Calculated properties

Crystal	Symmetry	Case	Theory	Remark	Result
unsupported 6-cation-layer (001) slab cleaved from ferroelectric o-ZrO₂ (Pca21)	-	polar c axis, 2 HCl adsorbed on each surface per 27 Å² cell, surfaces labeled by the as-cut polarization	r²SCAN+rVV10	not checked against measurements; the film left that phase as it relaxed, and what it became depends on the search	average bond length in cation layer 1 from the positive polar surface 2.230 Å; average bond length in cation layer 2 from the positive polar surface 2.149 Å; average bond length in cation layer 3 from the positive polar surface 2.149 Å; average bond length in cation layer 4 from the positive polar surface 2.149 Å; average bond length in cation layer 5 from the positive polar surface 2.149 Å; average bond length in cation layer 6 from the positive polar surface 2.230 Å
one Ti atom on free-standing monolayer h-BN with a single B vacancy, at 2% biaxial tension	-	where it lands, in a periodic sheet of 71 atoms	HSE06+rVV10 on r²SCAN+rVV10 geometries	-	E_HOMO vs. vacuum level on the side with the atom -4.42 eV; LUMO level, with the atom-side vacuum level as zero -1.58 eV
4H-CSi	P6₃mc	(As_Si–V_C) defect complex, on the hexagonal C and hexagonal Si sites, net moment 1 μB at charge +2 and 0 μB at charge +1	HSE06 hybrid DFT	such values missed their lab check	reorganisation energy λ for q = +2, starting at the q = +1 equilibrium geometry 0.45 eV; HR factor, q = +2, starting at the q = +1 geometry 10; effective vibrational energy ħΩ of the charge +2 state along the +2/+1 configuration coordinate 38 meV; reorganisation energy λ for q = +1, starting at the q = +2 equilibrium geometry 0.44 eV; HR factor, q = +1, starting at the q = +2 geometry 9.7; effective vibrational energy ħΩ of the charge +1 state along the +2/+1 configuration coordinate 40 meV
reaction Rh(chd)* → Rh* + chd* on Rh(211)	-	chd: 1,3-cyclohexadiene	r²SCAN+rVV10//rev-vdW-DF2	this method puts whole depositions too far uphill; the slab's lower magnetic state isn't used	reaction energy with each species adsorbed separately -0.05 eV
Co substituting for Si at the (112)[1-10] symmetric tilt grain boundary in C11b MoSi2	-	one solute atom per 0.82 nm²	DFT (PBEsol)	not checked against measurements	Rice-Wang change in work of separation per solute atom, solute at its most stable site on either fracture surface (negative if embrittling) 0.48 eV
gas-phase dissociative electron attachment e⁻ + AlMe(NH3) → Al(NH3) + CH3⁻	-	-	r²SCAN-D4//ωB97X-D3(BJ)	not checked against measurements; a structure keeps a stray imaginary mode	minimum energy thermochemically required for the reaction at 0 K 2.86 eV
amorphous SiO₂ surface with an OH density of 4.1 nm⁻²	-	reaction [C4H12NSi]* + Mo(PhEt)2 → [C4H12NSi]Mo(PhEt)* + PhEt (Mo(PhEt)2 = bis(ethylbenzene)molybdenum) at a full inhibitor layer of bis(dimethylamino)dimethylsilane (bound by SiMe2(NMe2)2 + H* → SiC4H12N* + C2H7N; 2.1 per nm²), less one molecule per cell,, lateral cell area: 1.45 nm²	HSE06-D3(BJ)//r²SCAN+rVV10	not checked against measurements; one patch of a glass that a learned potential made; the reference layer relaxed to a lower form; the slab has a lower form	reaction energy from the separated reactants to the adsorbed products 1.08 eV; reaction energy from the separated reactants to the separated products 1.53 eV
missing O atom with F added, near the boundary of amorphous HfO₂ on amorphous In₂O₃	-	depth in a-In₂O₃ = 2.4 Å, relative to interface 1	HISS	one site in one model; a lower structure may be missing; not checked against measurements	passivation reaction energy referenced to F₂ molecules, with the Fermi level at mid-gap of amorphous In₂O₃ (negative = exothermic) -2.83 eV; energy of reaction for passivation from HF with 1/2 H₂ given off, Fermi energy at midgap of amorphous In₂O₃ (negative = exothermic) 0.21 eV
monoclinic HfO₄Zr	Pc	Al_Hf defect, polar orthorhombic phase, Hf and Zr in alternate (001) planes, charge 0, spin 1/2, about C1 symmetry, nucleus: Hf with 7 O at 2.04 to 2.27 Å, 3.73 Å from the atom with the most spin	DD-PBE0 on HSE06 geometries	a lower, rearranged state exists	spin density integrated over the atom's Voronoi cell -0.001 electrons
a-Si₃N₄ surface bearing 4.3 NH₂ groups and 4.3 NH groups per nm²	-	MoCl5 adsorbed on a full inhibitor layer of 1,2-ethanedithiol (bound by ethanedithiol + NH2* → C2H5S2* + NH3; 3.4 per nm²), lateral cell area: 1.16 nm²	transition-state theory on optB88-vdW//r²SCAN+rVV10	not checked against measurements; one patch of a glass that a learned potential made; the reference layer relaxed to a lower form; the slab has a lower form; with estimated vibrations	Arrhenius activation energy for molecular desorption (400 °C) 1.12 eV; lg(k_des/s⁻¹), molecular desorption, T = 250 °C 6.9; lg(k_des/s⁻¹), molecular desorption, T = 400 °C 9.3; lg(k_des/s⁻¹), molecular desorption, T = 550 °C 10.8
CH₃C(O)O adsorbed on the Ru(101̄5) surface	-	-	rev-vdW-DF2	this method missed its lab check	ΔE_f (vs. CH₄(g), H₂O(g), H₂(g)) 0.33 eV
HfO₂ (polar orthorhombic Pca2₁) doped with Al on 6.25% of the cation sublattice and charge-balanced by vacancies on 1.56% of O sites	-	(001) thin film, in-plane biaxial strain -3%, one Hf₃₀Al₂O₆₃ quasirandom supercell, homogeneous ferroelectric switching along the polar/spacer layer-exchange path	HSE06 on r²SCAN+rVV10 geometries	-	calculated energy gap (at the transition state) 5.51 eV